Computed values

In2TiV3 in Amm2 by DFT (r2SCAN) -> mean atomic volume 16.4 Å³ per atom
Br4Cs2I2Tc in I4/mmm by PET-OMAD-S (machine-learned potential) -> mean atomic volume 33.8 Å³ per atom
Mn3Ir2Se8 in C2/m by DFT (PBEsol) (remark: not the ground state) -> mean atomic volume 20.7 Å³ per atom
ordered Pb3SnTe1.5S0.5Se2 in Cm by DFT (PBEsol) -> mean atomic volume 29.3 Å³ per atom
Cu4Ge2Hf3 in P-62m by r2SCAN-L -> mean atomic volume 15.5 Å³ per atom
MgO8P2Sn in C2/m by MACE-MPA-0 (machine-learned potential) -> mean atomic volume 12.0 Å³ per atom
CNb2STe in P3m1 by r2SCAN+D3(BJ) -> mean atomic volume 17.6 Å³ per atom
AlAuSe2 in I-42d by hybrid DFT (HSE06) -> mean atomic volume 24.2 Å³ per atom